With ωB97M-V//ωB97X-D3(BJ), we obtain for the gas-phase dissociation CuCp(NH3)⁻ → Cu(NH3) + Cp⁻ (remark: not checked against measurements; more diffuse functions might bind the anion more) a ΔE_diss(0 K) of 1.50 eV.
With r2SCAN, we obtain for self-diffusion along the Σ9 (221)[1-10] symmetric tilt GB in fcc Au (remark: this method missed its lab check) a gold vacancy migration barrier in the [1-10] direction of 0.30 eV, a gold vacancy migration barrier in the [11-4] direction of 0.40 eV, an activation energy for Au self-interstitial migration along [1-10] of 0.32 eV and an activation energy for Au self-interstitial migration along [11-4] of 0.37 eV.
With r2SCAN, we obtain for an O atom (bonded to 2 In, 1 Ga and 1 Zn; 3.28 Å from the defect) at an O vacancy holding one H (charge -1; as H on metal; the missing O was bonded to 3 In and 1 Ga; nearest metals Ga at 2.0 Å, In at 2.2 Å, In at 2.3 Å, In at 2.7 Å and In at 3.0 Å) in a-InGaZnO4 at a low density of 5.53 g/cm³ (remark: not checked against measurements; a learned potential made the glass; metals trap two of the electrons, and in HSE06 such forms are almost never as stable as charge +1; without the cell's charged background, about 0.2 eV higher per unit of positive charge; with the core hole its sign may differ) an initial-state O 1s core-level shift (CLS) from the mean O binding energy in the defect-free film of 0.39 eV and an O 1s binding energy shift without final-state effects, relative to the same atom in the absence of the defect of 0.06 eV.
Calculations on O vacancy in amorphous In–Ga–Zn–O with a cation ratio In:Ga:Zn of 1:4:1 (averaged across samples, EF at the CBM, relative to half the O2 energy) with HISS (remark: a learned potential made the glass; not checked against measurements) yield a ΔEf(min) + ΔEm(long-range) for charge state +2 of 5.47 eV.
With transition-state theory on r2SCAN+rVV10, we obtain for the reaction [C4H9S]* + WF6 → F* + [C4H9S]WF5 at a full inhibitor layer of butanethiol (bound by BuSH → C4H9S* + ½ H2; 5.6 per nm²), less one molecule per cell, on clean (100)-oriented TiN surface (A = 1.78 nm², P = 10 Pa) (remark: not checked against measurements; an unconfirmed saddle; other bonds change too; the reference layer relaxed to a lower form; with estimated vibrations) a log10 of the site-normalised net rate (s⁻¹) at 250 °C, parallel reactions not considered of 2.1, a log10 of the site-normalised net rate (s⁻¹) at 400 °C, parallel reactions not considered of 1.6 and a log10 of the site-normalised net rate (s⁻¹) at 550 °C, parallel reactions not considered of 1.2.
Calculations on the reaction O(surface) + F2(g) → 2 F(surface) + 1/2 O2(g) on initially bare wurtzite ZnO(10-10) with 3.0 × 10¹⁴ O cm⁻² each replaced by 2 F (1.34 nm² surface cell) with RPBE//r2SCAN+rVV10 (remark: not checked against measurements) yield a mean reaction energy between zero coverage and this coverage of -4.41 eV.
With optB88-vdW//rev-vdW-DF2, we obtain for the reaction CH3C(CH)OH* → CH3C(CH)O* + H* on Si-terminated MnP-type RhSi(011) (axes b < a < c) (remark: the same calculation in rev-vdW-DF2 missed its lab check) a forward activation barrier from the adsorbed reactant of 0.58 eV.
With rev-vdW-DF2, we obtain for Mn in place of one Mo atom in the top plane of the Mo(110) surface (remark: this method missed its lab check on pure metals) a Mn-for-Mo replacement energy relative to a single Mn atom in vacuum and solid Mo of -3.86 eV and an E_seg (vs. equivalent site 4.4 Å deep, negative when this site is preferred) of -0.47 eV.
Calculations on a Ga atom (bonded to 5 O; 2.61 Å from the defect) at an O vacancy holding two H (charge +2; as one H on metal and a hydroxyl; the missing O was bonded to 3 Ga; nearest metals Ga at 2.0 Å, Ga at 2.2 Å, Ga at 2.6 Å, Ga at 3.2 Å and Ga at 3.4 Å) in amorphous In-Ga oxide (In:Ga = 1:5) with LAK on r2SCAN geometries (remark: such values missed their lab check; a learned potential made the glass) yield a ⁷¹Ga C_Q of 21.1 MHz.
Calculations on a single Pt adatom on Cu(100) with r2SCAN+rVV10 yield a nearest-neighbour distance to Cu at the saddle point for the most facile hop of 2.33 Å, a transition-state height above the clean surface's topmost atom, for the lowest-barrier hop of 1.76 Å, a Bader charge at the transition state for the most favourable hop of -0.51 e and a magnitude of the adatom's Hirshfeld magnetic moment (spin only) at the easiest hop's transition state of 0.00 μB.
With r2SCAN on HSE06 geometries, we obtain for antimony on a lattice site complexed with carbon at an interstitial site in diamond cubic Si (Q = 0, S = 1/2, point group ~Cs) a spin population summed over all C atoms of 0.01 electrons, a spin population summed over all Sb atoms of 0.03 electrons and a spin population summed over all Si atoms of 0.96 electrons.
With PBE0-D3(BJ)/SMD//B3LYP-D4, we obtain for the aqueous cleavage of the Si-Si bond of Si(OH)-Si at a corner of a ten-atom cage cut from silicon and capped with H, as on a (111) face (a cluster model of silicon) by water (pure water, 3 explicit water molecules added, via the associative pathway) (remark: this method missed its lab check; the change with temperature is unreliable) a log10 of the reaction rate per bond in 1/s from the Eyring equation for pure water at 80 °C of -3.7 and a log10 of the reaction rate per bond in 1/s from the Eyring equation for pure water at 160 °C of -2.3.
Calculations on a Zn atom (bonded to 4 O; 2.38 Å from the defect) at an O vacancy holding two H (charge +2; as one H on metal and a hydroxyl; the missing O was bonded to 1 In and 3 Zn; nearest metals Zn at 1.9 Å, Zn at 2.2 Å, In at 2.3 Å, Zn at 2.8 Å and Zn at 3.1 Å) in amorphous In-Zn oxide (In:Zn = 1:5) with r2SCAN (remark: not checked against measurements; a learned potential made the glass; without the cell's charged background, about 0.2 eV higher per unit of positive charge; with the core hole its sign may differ) yield an initial-state Zn 1s core-level shift (CLS) from the mean Zn binding energy in the defect-free film of 0.54 eV and a Zn 1s binding energy shift without final-state effects, relative to the same atom in the absence of the defect of 0.24 eV.
Calculations on germanium-vacancy-assisted migration of germanium-site silicon in tetragonal GeO2 (path: the lowest for long-range travel along one line, charge -4) with r2SCAN (remark: a rival form or path lies close; not checked against measurements) yield an activation volume for migration (positive when the barrier increases with pressure) of 6.3 Å^3, a rate of change of the diffusion barrier with equibiaxial tensile strain in the (001) plane of -171 meV/% and a strain derivative of the migration barrier for uniaxial stress along [100] (tensile strain positive) of -45 meV/%.
With r2SCAN-D4//ωB97X-D3(BJ), we obtain for gaseous 4-ClC6H4NH2 (name: 4-chloroaniline) (remark: this method's mean absolute error is over its lab check's limit) an IP_vert of 7.70 eV.
With TASK, we obtain for interstitial H near the interface of HfO2/SiO2 on Si(110) (2.7 Å into the amorphous SiO2 from interface 3, the second interface of SiO2 with HfO2, bonded to 1 O at charge +1, bonded to 1 Hf at charge -1) (remark: one site in one model; one charge is only metastable; its depth differs with its charge; the same calculation in HSE06 missed its lab check) an ε(+1/0) − E_VBM, Si of 1.71 eV and an ε(0/-1) − E_VBM, Si of -0.33 eV.
Calculations on enolic acetylacetone (acacH) on clean W(110) (0.88 intact molecules per nm²) with r2SCAN+rVV10 (remark: this method missed its lab check) yield an adsorption energy (negative if bound) of -3.12 eV.
Calculations on H2 adsorbed on a full inhibitor layer of octylphosphonic acid (bound by OctPO3H2 + OH* → PC8H18O3* + H2O; 0.7 per nm²) on methylated amorphous SiO2 (a model of SiOCH), with 2.8 Si-CH3 and 1.4 OH per nm² (1.45 nm² cell) with transition-state theory on optB88-vdW//r2SCAN+rVV10 (remark: r2SCAN+rVV10 missed its lab check on layers' densities and losses; one patch of a glass that a learned potential made; the slab may have a lower form) yield an Arrhenius desorption activation energy of the intact molecule at 250 °C of 0.12 eV, a lg(k_des/s⁻¹), molecular desorption, T = 150 °C of 11.4, a lg(k_des/s⁻¹), molecular desorption, T = 250 °C of 11.7, a lg(k_des/s⁻¹), molecular desorption, T = 350 °C of 11.9 and a lg(k_des/s⁻¹), molecular desorption, T = 450 °C of 12.0.
Calculations on AlMe3 adsorbed on fluorinated α-Al2O3(0001), with 5.1 terminal F and 5.1 bridging F per nm² (0.73 intact molecules per nm²) with HSE06-D3//r2SCAN+rVV10 (remark: not checked against measurements; partly dissociated, with a bond stretched by over 18%; at best metastable, as a reacted form is lower in r2SCAN+rVV10) yield an adsorption energy with respect to half a free trimethylaluminium dimer of -1.18 eV.
With LAK on r2SCAN geometries, we obtain for a Zn atom (bonded to 4 O at 1.93 to 2.06 Å) in a-In–Ga–Zn–O with cation ratio In:Ga:Zn = 1:2:1 (undefected host, quenched structure no. 1) (remark: such values missed their lab check; a learned potential made the glass) a nuclear quadrupole coupling constant C_Q of ⁶⁷Zn of -21.0 MHz.
Calculations on the ligand transfer F* + SiCl2(CH3)2 → Cl* + SiFCl(CH3)2, which hands Cl to the added Zr atom (originally bonded to 6 F) on β-ZrF4(100) + 1 ZrF4 unit (1.54 nm² surface cell) with transition-state theory on HSE06-D3(BJ)//r2SCAN+rVV10 (remark: r2SCAN+rVV10 missed its lab check on barriers) yield a log10 of the gas-surface reaction rate per open site in s⁻¹ at 1 Torr and 150 °C, gas phase as the initial state of -1.4, a log10 of the gas-surface reaction rate per open site in s⁻¹ at 1 Torr and 250 °C, gas phase as the initial state of -1.2, a log10 of the gas-surface reaction rate per open site in s⁻¹ at 1 Torr and 350 °C, gas phase as the initial state of -1.0, a base-10 logarithm of the forward rate constant in s⁻¹ at 150 °C, with the adsorbed state as the initial state of 3.7, a base-10 logarithm of the forward rate constant in s⁻¹ at 250 °C, with the adsorbed state as the initial state of 5.3 and a base-10 logarithm of the forward rate constant in s⁻¹ at 350 °C, with the adsorbed state as the initial state of 6.3.
With harmonic transition-state theory on r2SCAN+rVV10//rev-vdW-DF2, we obtain for the reaction HCN* → CH* + N* on Rh(111) (remark: the same calculation in rev-vdW-DF2 missed its lab check on barriers; the slab's lower magnetic state isn't used) a log₁₀ of the forward rate constant kf (s⁻¹) at 200 °C of 4.0, a log₁₀ of the forward rate constant kf (s⁻¹) at 300 °C of 5.5, a log₁₀ of the forward rate constant kf (s⁻¹) at 400 °C of 6.6, a log₁₀(k_−1/s⁻¹), reverse step, per site with θ = 1 for each reacting adsorbate, T = 300 °C of -1.8 and a log₁₀ of the surface reaction probability per collision from the gas phase at 300 °C of 0.0.
With r2SCAN-D4/SMD//B3LYP-D4, we obtain for the aqueous-phase reaction of HF2⁻ with Ge(OH)3-GeH3 (Ge cluster model) that breaks the Ge-Ge bond (1 M etchant, 3 more waters treated explicitly, associative channel) (remark: this method missed its lab check; the change with temperature is unreliable; ωB97M-V's barriers for Ge and SiGe are far above those from measured etch rates) a log10 of the reaction rate per bond in 1/s from the Eyring equation at 80 °C with 1 M etchant of -7.3.
With PBEsol, we obtain for a pseudomorphic Zn film on Fe(100) (remark: the same calculation in r2SCAN+rVV10 missed its lab check on wetting) a ΔEf (ML 1) per atom vs. unstrained bulk metal, negative for wetting of -0.89 eV, a formation energy per atom of monolayer 2 relative to the unstrained bulk metal of 0.05 eV, a formation energy per atom of monolayer 3 relative to the unstrained bulk metal of 0.08 eV, a change in surface free energy from the first ML at 0 K, with the metal chemical potential set to the bulk metal of -1.84 J/m^2 and a per-atom atomization energy of the first adsorbed monolayer, to free atoms and the bare substrate of 2.47 eV.